DFT results

Ba2Si3O8 (space group P21), -1.5% biaxial strain in the (001) plane / HSE (remark: doubtful) / hole mass (harmonic mean over directions) 5.169 m_e
Y2SeO6 (space group I-42m), on the lattice of Y2SO6 / revTPSS (remark: doubtful) / hole mass (harmonic mean over directions) 1.814 m_e
LiBiOSe (space group P4/nmm) / r²SCAN / hole mass (harmonic mean over directions) 0.746 m_e
BaK₂GeSSe₃ (space group P1), on the lattice of BaAg2GeSSe3 / DFT-LDA / hole mass (harmonic mean over directions) 0.982 m_e
Ag₃InP₂O₈ (space group C2/m), -1.5% biaxial strain in the (001) plane / AK13 / hole mass (harmonic mean over directions) 3.272 m_e
Cu₂CdSiSe₃Te (space group Cm) / r²SCAN / hole mass (harmonic mean over directions) 0.269 m_e
K₂TeO₂F₄ (space group I4/m) / r²SCAN (remark: doubtful) / hole mass (harmonic mean over directions) 8.009 m_e
CaPdO₃ (space group P6₃/mmc), at 4 GPa / DFT-LDA / hole mass (harmonic mean over directions) 1.885 m_e
Pb₂CdS₂Se (space group Imm2) / r²SCAN / hole mass (harmonic mean over directions) 0.260 m_e
Na₂TlInBr₄ (space group Imma) / r²SCAN (remark: doubtful) / hole mass (harmonic mean over directions) 1.823 m_e
C₇H₄BrNS (space group P2₁) / DFT-LDA (remark: doubtful) / hole mass (harmonic mean over directions) 4.422 m_e
Ca₈Bi₃PO₂ (space group Amm2) / GGA-PBEsol / hole mass (harmonic mean over directions) 0.225 m_e
ordered Ga₀.₅Al₀.₅N (space group Cm), -2.4% biaxial strain in the (001) plane / GLLB-SC / hole mass (harmonic mean over directions) 0.724 m_e
KYIn₂Cl₆ (space group R3) / SCAN / hole mass (harmonic mean over directions) 4.048 m_e
Tl4CdHgSi2S8 (space group P-42m) / GGA-PBEsol / hole mass (harmonic mean over directions) 0.743 m_e / median energy of the optical transitions 4.554 eV
HfO₂ (space group Pbcn), +0.75% uniaxial strain along [001] / MS-PBEl / hole mass (harmonic mean over directions) 3.264 m_e / energy relative to the unstrained cell 0.429 meV/atom / uniaxial stress, positive in tension 1.692 GPa
Cs₂AuCuTe₂ (space group C2/m) / GGA-PBEsol (remark: doubtful) / hole mass (harmonic mean over directions) 0.376 m_e
ordered BeSn₀.₅Ge₀.₅P₀.₅As₁.₅ (space group P1), at 1.5 GPa / GGA-PBEsol / hole mass (harmonic mean over directions) 0.196 m_e
SiS₂ (space group I4̄2d), at 6 GPa / rSCAN / hole mass (harmonic mean over directions) 0.966 m_e
C₂₀H₁₀F₈O₄ (space group P1̄) / TASK (remark: doubtful) / hole mass (harmonic mean over directions) 3.005 m_e
C₅H₅ClIAs (space group P2₁/m), at 2 GPa / r2SCAN+D3(BJ) (remark: doubtful) / hole mass (harmonic mean over directions) 2.355 m_e
Ba2LaTaO6 (space group P21/c) / r²SCAN / hole mass (harmonic mean over directions) 1.708 m_e
Cs₂ScAlF₄Cl₄ (space group I4/mmm) / r²SCAN (remark: doubtful) / hole mass (harmonic mean over directions) 1.557 m_e
C₅H₃IN₂O₂ (space group P1), at 4 GPa / r2SCAN+D3(BJ) / hole mass (harmonic mean over directions) 1.029 m_e / median energy of the optical transitions 5.226 eV
Au2HPSe4 (space group P1) / PBEsol+D3(BJ) / hole mass (harmonic mean over directions) 1.156 m_e
SrNiH₆ (space group R3̄m) / WC / hole mass (harmonic mean over directions) 0.462 m_e
Li₃AgSc₄Se₈ (space group P3̄m1) / mBEEF / hole mass (harmonic mean over directions) 0.382 m_e
AsS₂ (space group C2/m), +2% uniaxial strain along [010], other dimensions held / optPBE-vdW / hole mass (harmonic mean over directions) 0.455 m_e / energy relative to the unstrained cell 2.209 meV/atom / uniaxial stress, positive in tension 1.481 GPa
wolframite-type InVO4 (space group P2/c), +1% biaxial strain in the (100) plane / mBJ / hole mass (harmonic mean over directions) 1.615 m_e
C₁₀H₁₀Br₆IN₂P (space group C2/m) / r2SCAN+D3(BJ) (remark: doubtful) / hole mass (harmonic mean over directions) 1.356 m_e
BaSbS₂F (space group P2₁/c) / r2SCAN+D3(BJ) / hole mass (harmonic mean over directions) 2.421 m_e
rh-In₂O₃, +2.25% shear strain between [1-100] and [11-20] / r²SCAN (remark: doubtful) / hole mass (harmonic mean over directions) 1.608 m_e